ωB97X-D3(BJ) predicts that gaseous HfMe2⁻ (doublet, anion of: dimethylhafnium) has a Hirshfeld charge on Hf of -0.18 e, a stockholder (Hirshfeld) charge on each methyl ligand of -0.41 e, a Hf Hirshfeld spin population of 0.97 and a Hirshfeld Nα − Nβ for each methyl ligand of 0.02.
LDA predicts that MgO in the rock-salt structure with Be occupying 4 of the 16 Mg sites in the cell (one quasi-random cell, (001) film clamped to the lattice of VN, space group P1, pseudocubic axes a ≤ b, single domain at 0 K and fixed strain) (remark: the same calculation in r2SCAN+rVV10 missed its lab check; r2SCAN+rVV10 misses the rise in permittivity seen in real (Be,Mg)O films) has a mean zero-frequency dielectric permittivity ε(0) of 10.2, a static dielectric constant εs normal to the film plane of 11.7, a total (electronic + ionic) dielectric constant along a of 8.88, a b-axis static dielectric constant of 10.1 and a total (ionic + electronic) dielectric constant in the c direction of 11.7.